DFT results

gaseous HfCl(OH)3, name: chlorotrihydroxohafnium / ωB97M-V//ωB97X-D3(BJ) / contribution of chlorine 3p atomic orbitals to the molecular orbital that loses an electron on vertical ionization 75 % / contribution of oxygen 2p atomic orbitals to the molecular orbital that loses an electron on vertical ionization 24 % / r_rms (ionized orbital, vertical ionization) 1.9 Å